RPBE at r2SCAN's lattice gives the C-P pair (C_Si–P_Si) in beta-trisilicon tetranitride (charge 0, C1 symmetry, local vibrational mode: the 3rd highest of 4, mostly of atoms other than the defect's P and C, in a phonon gap) (remark: its lab check passed, but had no case like this) an ω_harm of 816 cm-1.
r²SCAN gives the C-Ti pair (C_O–Ti_Hf) in hafnium dioxide (HfO₂) (Pca2₁) (charge -2, at a 4-fold site of O, C1 symmetry, local vibrational mode: the only one, mainly a stretch of Ti-C) (remark: its lab check passed, but had no case like this) an ω_harm of 896 cm-1, a harmonic frequency with ¹³C substituted for ¹²C at the defect C atom of 868 cm-1 and a harmonic wavenumber (⁴⁶Ti in place of ⁴⁸Ti at a Ti 1.86 Å from the defect's C) of 897 cm-1.
RPBE at r2SCAN's lattice predicts that the C-H pair (C_O–Hᵢ) in hafnium zirconate (HfZrO₄) (Pc) (polar orthorhombic phase, Hf and Zr in alternate (001) planes, charge +1, at a 3-fold site of O, C1 symmetry, local vibrational mode: the highest of 4, mainly a stretch of C-H) (remark: the structure may be metastable in r2SCAN) has an ω_harm of 3003 cm-1.
r2SCAN+rVV10 predicts that the band of the antisymmetric B-Cl stretch of Cl bonded to B and Ru (mixed with the Ru-B stretch of B bonded to two Cl and three Ru; one mode per cell) at the reacting site after the step BCl3 → BCl2* + Cl* on bare Ru(0001) (1.0 nm² cell) (remark: such values missed their lab check in r2SCAN+rVV10; the product may have lower forms) has a harmonic vibrational wavenumber ν̃ of 591 cm-1.
r²SCAN gives C on Si's site next to C on Si's site in α-quartz SiO2 (P3221) (charge +1, C1 symmetry, local vibrational mode: the highest of 5, mainly a stretch of O-C) (remark: its lab check passed, but had no case like this) an ω_harm of 1771 cm-1, a harmonic vibrational frequency with carbon-13 substituted for both of the defect's carbon-12 atoms of 1726 cm-1 and a harmonic vibrational frequency with ¹⁸O substituted for ¹⁶O at an O site 1.20 Å from the defect C atom of 1738 cm-1.
PBEsol at r2SCAN's lattice gives the Be-H pair (Be_Ga–Hᵢ) in gallium(III) nitride (GaN) (charge 0, C3v symmetry, local vibrational mode: the 2nd highest of 5, shared by the defect's H and Be, 2-fold degenerate) an ω_harm of 812 cm-1.
PBEsol at r2SCAN's lattice predicts that B on Be's site next to interstitial H in wurtzite BeO (P63mc) (charge -2, C1 symmetry, local vibrational mode: the highest of 3, mainly a stretch of B-H) has an ω_harm of 2848 cm-1.
RPBE at r2SCAN's lattice predicts that Sb on Si's site next to interstitial C in diamond cubic Si (Fd-3m) (charge +1, Cs symmetry, local vibrational mode: the 2nd highest of 3, mainly a stretch of Si-C) has a harmonic vibrational frequency (64-site supercell, single k-point) of 918 cm-1.
r2SCAN+rVV10 gives a loss peak (mostly the O-H stretch of OH bonded to Ge) in the infrared difference spectrum (after less before, reacting groups only, field normal to the surface, 20 cm-1 line width) of the step O-H* + Hf(NMe2)4 → O-Hf(NMe2)3* + HNMe2 on Ge(100)-(2×1), with one OH and one H on each dimer, and every OH on the same side of the row (1.3 nm² cell) (remark: the product may have lower forms) a harmonic vibrational wavenumber ν̃ of 3761 cm-1.
r²SCAN predicts that the Al-B pair (Al_Si–B_Si) in 4H-carborundum (4H polytype, charge 0, Cs symmetry, local vibrational mode: the 2nd highest of 3, in a phonon gap) (remark: its lab check passed, but had no case like this; the structure may be metastable in r2SCAN) has an ω_harm of 690 cm-1, a harmonic vibrational frequency with the defect's ¹¹B replaced by ¹⁰B of 694 cm-1 and a harmonic wavenumber for ¹²C → ¹³C isotopic substitution at a site 1.68 Å from the B atom of the defect of 680 cm-1.
r²SCAN predicts that Si-site B in sinoite (disilicon dinitride oxide) (charge -1, C1 symmetry, local vibrational mode: the 2nd highest of 3, mostly of atoms other than the defect's B, in a phonon gap) (remark: its lab check passed, but had no case like this) has an ω_harm of 829 cm-1 and a harmonic vibrational frequency with the defect's ¹¹B replaced by ¹⁰B of 835 cm-1.
RPBE at r2SCAN's lattice gives O-site C in zinc(II) oxide (ZnO) (charge -1, Cs symmetry, local vibrational mode: the 3rd highest of 3) (remark: its lab check passed, but had no case like this; may lie within the host's longitudinal optical band) an ω_harm of 593 cm-1.
ωB97X-D3(BJ) gives gaseous IrH3 (name: iridium trihydride) an ω_1 (harmonic, 6 modes in ascending order) of 755 cm-1, an ω_2 (harmonic, 6 modes in ascending order) of 756 cm-1, an ω_3 (harmonic, 6 modes in ascending order) of 759 cm-1, an ω_4 (harmonic, 6 modes in ascending order) of 2431 cm-1, an ω_5 (harmonic, 6 modes in ascending order) of 2431 cm-1 and an ω_6 (harmonic, 6 modes in ascending order) of 2483 cm-1.
rev-vdW-DF2 predicts that the band of the O-H stretch of OH bonded to two Al (the higher in wavenumber of 2 such; one mode per cell) at the reacting site before the step O-H* + SiH3(NSi2H6) → O-SiH3* + disilazane on hydroxyl-covered (0001) face of alpha-Al₂O₃ with 15.3 bridged OH groups/nm² (1.4 nm² surface cell) (remark: such values missed their lab check in r2SCAN+rVV10) has a harmonic vibrational wavenumber ν̃ of 3732 cm-1.
ωB97X-D3(BJ) predicts that gaseous In(OH) (name: hydroxoindium) has an ω_1 (harmonic, 3 modes in ascending order) of 428 cm-1, an ω_2 (harmonic, 3 modes in ascending order) of 558 cm-1 and an ω_3 (harmonic, 3 modes in ascending order) of 3920 cm-1.
ωB97X-D3(BJ) gives gaseous GaF(OH)⁺ (singlet, cation of: fluoro(hydroxo)gallium) an ω_1 (harmonic, 6 modes in ascending order) of 172 cm-1, an ω_2 (harmonic, 6 modes in ascending order) of 188 cm-1, an ω_3 (harmonic, 6 modes in ascending order) of 727 cm-1, an ω_4 (harmonic, 6 modes in ascending order) of 830 cm-1, an ω_5 (harmonic, 6 modes in ascending order) of 942 cm-1 and an ω_6 (harmonic, 6 modes in ascending order) of 3794 cm-1.
ωB97X-D3(BJ) predicts that gaseous CFI2 (name: fluorodiiodomethyl radical) has an ω_1 (harmonic, 6 modes in ascending order) of 122 cm-1, an ω_2 (harmonic, 6 modes in ascending order) of 282 cm-1, an ω_3 (harmonic, 6 modes in ascending order) of 318 cm-1, an ω_4 (harmonic, 6 modes in ascending order) of 386 cm-1, an ω_5 (harmonic, 6 modes in ascending order) of 800 cm-1 and an ω_6 (harmonic, 6 modes in ascending order) of 1173 cm-1.
HSE06 at r2SCAN's lattice gives the N-Zn pair (N_O–Zn_Ga) in indium gallium zinc oxide (InGaZnO₄) (P2/m) (Ga and Zn ordered in rows, charge +3, C1 symmetry, local vibrational mode: the highest of 3) (remark: its lab check passed, but had no case like this) an ω_harm of 1175 cm-1.
RPBE predicts that P on Se's site next to interstitial H in 2H-WSe2 (P63/mmc) (2H polytype, at the measured lattice, charge 0, C3v symmetry, local vibrational mode: the highest of 4, mainly a stretch of P-H) has an ω_harm of 2381 cm-1.
r²SCAN gives P on Si's site next to a vacancy of Hf in HfSiO4 (I41/amd) (charge -1, C1 symmetry, local vibrational mode: the highest of 2 found about its light atoms, mainly a stretch of O-P) (remark: its lab check passed, but had no case like this; further local modes may be missing; may lie within the host's longitudinal optical band) an ω_harm of 1180 cm-1 and a harmonic vibrational frequency with ¹⁸O substituted for ¹⁶O at an O site 1.50 Å from the defect P atom of 1157 cm-1.
PBEsol at r2SCAN's lattice gives Al on Zr's site next to interstitial H in monoclinic ZrO2 (P21/c) (charge -2, C1 symmetry, local vibrational mode: the 2nd highest of 3) a harmonic vibrational frequency (72-site supercell, single k-point) of 1274 cm-1.
rev-vdW-DF2 predicts that the band of the bend of OH bonded to three Mg (the higher in wavenumber of 2 such; 4 modes per cell) at the reacting site after the step O-H* + HfCl4 → O-HfCl3* + HCl on hydroxylated MgO(111), with 13.1 bridging OH per nm² (0.9 nm² surface cell) (remark: such values missed their lab check in r2SCAN+rVV10; the product may have lower forms) has a harmonic vibrational frequency (intensity-weighted average) of 736 cm-1.
GGA-PBEsol gives the band of the umbrella of CH3 bonded to C (one mode per cell) at the reacting site after the step EtSH → SEt* + H* (EtSH dissociates at a bond to H) on bare (0001)-oriented Co (0.8 nm² surface cell) (remark: such values missed their lab check in r2SCAN+rVV10; the product may have lower forms) a harmonic vibrational wavenumber ν̃ of 1330 cm-1.